[DFT (r2SCAN)] glassy Si-Al-Ti-O (cation ratio Si:Al:Ti = 50:25:25) (remark: a learned potential made the glass): ε(0) = 6.74
[DFT (r2SCAN)] glassy Ga-Zn-Si-In-O (cation ratio Ga:Zn:Si:In = 52:19:17:12) (remark: a learned potential made the glass): ε(0) = 11.0
[DFT (r2SCAN)] glassy P-doped SiO2 (24 cation % P) (remark: a learned potential made the glass): ε(0) = 4.17
[DFT (r2SCAN)] glassy Zn-Ga-W-O (cation ratio Zn:Ga:W = 68:23:9) (remark: a learned potential made the glass): ε(0) = 13.5
[DFT (r2SCAN)] glassy Zr-La-Si-Al-O (cation ratio Zr:La:Si:Al = 41:29:20:10) (remark: a learned potential made the glass): ε(0) = 16.9
[DFT (r2SCAN)] glassy Si30.2Al4.5O61.3N3.9 (remark: a learned potential made the glass): ε(0) = 4.58
[DFT (r2SCAN)] glassy germanium-arsenic-sulfur (19 at.% Ge, 15 at.% As and 66 at.% S) (remark: a learned potential made the glass): ε(0) = 6.56
[DFT (r2SCAN)] glassy Y-Hf-Ti-O (cation ratio Y:Hf:Ti = 54:34:12) (remark: a learned potential made the glass): ε(0) = 19.5
[DFT (r2SCAN)] glassy Al23.8Hf15.8O46.5N13.9 (remark: a learned potential made the glass): ε(0) = 13.3
[DFT (r2SCAN)] glassy Hf-Ta-Si-O (cation ratio Hf:Ta:Si = 52:30:18) (remark: a learned potential made the glass): ε(0) = 14.9
[DFT (r2SCAN)] glassy Sn-Ga-O (cation ratio Sn:Ga = 67:33) (remark: a learned potential made the glass): ε(0) = 13.1
[DFT (r2SCAN)] glassy Zr-La-Si-O (cation ratio Zr:La:Si = 50:38:12) (remark: a learned potential made the glass): ε(0) = 21.6
[DFT (r2SCAN)] glassy Hf27.9La7.4O60.1N4.5 (remark: a learned potential made the glass): ε(0) = 21.4
[DFT (r2SCAN)] glassy Sn-Ga-Zn-Ge-O (cation ratio Sn:Ga:Zn:Ge = 43:32:18:7) (remark: a learned potential made the glass): ε(0) = 13.9
[DFT (r2SCAN)] glassy germanium-arsenic-selenium (29 at.% Ge, 30 at.% As and 41 at.% Se) (remark: a learned potential made the glass): ε(0) = 13.2
[DFT (r2SCAN)] glassy Ge-Si-La-Te-O (cation ratio Ge:Si:La:Te = 57:14:10:19) (remark: a learned potential made the glass): ε(0) = 9.89
[DFT (r2SCAN)] amorphous Si42Sb5Te45S8 (remark: a learned potential made the glass): ε(0) = 11.9
[DFT (r2SCAN)] glassy silicon-antimony-sulfur (18 at.% Si, 21 at.% Sb and 61 at.% S) (remark: a learned potential made the glass): ε(0) = 10.4
[DFT (r2SCAN)] glassy IGTO (In:Ga:Sn = 71:23:6) (remark: a learned potential made the glass): ε(0) = 15.1
[DFT (r2SCAN)] glassy Zr21.5Hf16.9O30.8N30.8 (remark: a learned potential made the glass): ε(0) = 28.4
[DFT (r2SCAN)] glassy silicon-nitrogen-oxygen-hydrogen (62 at.% Si, 7 at.% N, 7 at.% O and 24 at.% H, ρ = 2.322 g/cm³) (remark: a learned potential made the glass): ε(0) = 12.5
[DFT (r2SCAN)] glassy Si-Sr-O (cation ratio Si:Sr = 74:26) (remark: a learned potential made the glass): ε(0) = 6.60
[DFT (r2SCAN)] glassy germanium-antimony-tellurium-selenium (24 at.% Ge, 19 at.% Sb, 14 at.% Te and 43 at.% Se) (remark: a learned potential made the glass): ε(0) = 19.5
[DFT (r2SCAN)] glassy Sn-In-Al-Zn-O (cation ratio Sn:In:Al:Zn = 67:19:8:6) (remark: a learned potential made the glass): ε(0) = 14.7
[DFT (r2SCAN)] glassy germanium-tellurium-selenium (33 at.% Ge, 34 at.% Te and 33 at.% Se) (remark: a learned potential made the glass): ε(0) = 16.0
[DFT (r2SCAN)] glassy germanium-tellurium-sulfur (15 at.% Ge, 38 at.% Te and 47 at.% S) (remark: a learned potential made the glass): ε(0) = 13.3
[DFT (r2SCAN)] amorphous Al62Ti38 oxide (remark: a learned potential made the glass): ε(0) = 15.7
[DFT (r2SCAN)] glassy Hf27.2Al11.1O43.2N18.5 (remark: a learned potential made the glass): ε(0) = 19.8
[DFT (r2SCAN)] glassy Ta-Zr-O (cation ratio Ta:Zr = 60:40) (remark: a learned potential made the glass): ε(0) = 19.0
[DFT (r2SCAN)] glassy (Hf0.54Zr0.32Si0.14)O2 (remark: a learned potential made the glass): ε(0) = 18.1
[DFT (r2SCAN)] glassy B24.9Si10.3Y7.7O32.6N24.6 (remark: a learned potential made the glass): ε(0) = 7.70
[DFT (r2SCAN)] amorphous Zn36Mg27Sn22In15 oxide (remark: a learned potential made the glass): ε(0) = 12.8